Simulation summary

tungsten [Im-3m, cubic], B on an interstitial site at the 90° (edge) 1/2⟨111⟩ dislocation, 1/2⟨111⟩(110) slip system, dislocation line along ⟨112⟩, one defect every 7.7 Å along the dislocation by DFT (PBEsol) → distance of the lowest-energy site from the dislocation core centre 1.2 Å